DFT results

We ran r2SCAN on SrNb4O6 [P4/mmm, no. 123] and found that its resistivity ρ_a at T = 300 K is 27 μΩ-cm and its resistivity parallel to c at 300 K is 790 μΩ-cm.